Within r²SCAN+rVV10, a surface Ti atom (bonded to 2 F and 4 O, and to O of the adsorbate; 1.5 Å below the adsorbate-free surface's top heavy atom) beside intact adsorbed EtOH on fluorinated (101) surface of anatase TiO2 carrying 5.2 terminal (singly bonded) and 5.2 bridging F per nm² (adsorbed at a surface density of 0.86 × 10¹⁴ per cm²) is found to have a shortest bond length Ti-F of 1.76 Å, a longest bond length Ti-F of 1.96 Å, a shortest bond length Ti-O of 1.89 Å, a longest bond length Ti-O of 2.23 Å and a bond length Ti-O (to the adsorbate) of 2.16 Å.